According to PBE, a 2D sheet of ordered InSe₀.₅S₀.₅ (remark: doubtful) has an E_vac − E_VBM of 6.25 eV.
According to PBE, a 2D sheet of SbAsN₂ (+2.25% biaxial strain in its plane) has an E_vac − E_VBM of 4.84 eV.
According to optB88-vdW, a 2D sheet of germanium telluride has an E_vac − E_VBM of 4.21 eV.
At the RPBE level, a 2D sheet of SnGeS₂Se₂ (remark: doubtful) shows an E_vac − E_VBM of 6.14 eV.
According to revPBE+SOC, a 2D sheet of Sb₂Se₂Te (+0.75% biaxial strain in its plane) (remark: doubtful) has an E_vac − E_VBM of 5.32 eV.
According to PBE, a 2D sheet of MnBi₂Te₄ (+1.5% biaxial strain in its plane) has an E_vac − E_VBM of 4.75 eV.
At the LAK level, a 2D sheet of cadmium chloride (+0.8% biaxial strain in its plane) shows an E_vac − E_VBM of 8.61 eV.
At the HSE06@PBE level, a 2D sheet of GeBiSbTe₄ (+3% uniaxial strain along a shortest lattice vector, other dimensions held) (remark: doubtful) shows an E_vac − E_VBM of 4.81 eV.
According to PBEsol, a sheet of Al2SeS has an E_vac − E_VBM of 5.97 eV.
According to PW91, a 2D sheet of Sb₂SeTe₂ has an E_vac − E_VBM of 5.08 eV.
According to PBE, a 2D sheet of MoSSe has an E_vac − E_VBM of 5.59 eV.
At the PBE level, a 2D sheet of antimony(III) telluride shows an E_vac − E_VBM of 5.02 eV.
At the PBEsol level, a sheet of InSe shows an E_vac − E_VBM of 6.02 eV.
According to r2SCAN, a 2D sheet of GeSb₂Se₄ (-2% uniaxial strain in its plane, at right angles to a shortest lattice vector) (remark: doubtful) has an E_vac − E_VBM of 4.89 eV.
At the PBE0@PBE level, a sheet of Pb2SSe (-1.5% biaxial strain in its plane) (remark: doubtful) shows an E_vac − E_VBM of 4.69 eV.
According to PBE, a 2D sheet of germanium monosulfide (remark: doubtful: it relaxed to a cell whose proportions differ from the given one's by over 8%) has an E_vac − E_VBM of 5.21 eV.
According to PBEsol, a 2D sheet of ordered MoS₁.₅Se₀.₅ (+1.5% uniaxial strain along a shortest lattice vector, other dimensions held) (remark: doubtful) has an E_vac − E_VBM of 5.62 eV.
At the PBEsol level, a 2D sheet of SnPt₂S₆ shows an E_vac − E_VBM of 6.12 eV.
At the PBE level, a sheet of TlGaTe2 (+1.5% uniaxial strain in its plane, at right angles to a shortest lattice vector, other dimensions held) (remark: doubtful) shows an E_vac − E_VBM of 4.73 eV.
At the r2SCAN level, a 2D sheet of phosphorus (+1.6% uniaxial strain along a shortest lattice vector) shows an E_vac − E_VBM of 5.02 eV.
According to PBE, a sheet of SnSSe (remark: doubtful) has an E_vac − E_VBM of 6.29 eV.
According to PBEsol, a sheet of As has an E_vac − E_VBM of 5.30 eV.
At the HSE06@PBE level, a 2D sheet of ordered WSe₀.₅Te₁.₅ (+3% uniaxial strain in its plane, at right angles to a shortest lattice vector) (remark: doubtful) shows an E_vac − E_VBM of 4.81 eV.
According to PBE0@PBE, a 2D sheet of lead(II) iodide has an E_vac − E_VBM of 7.29 eV.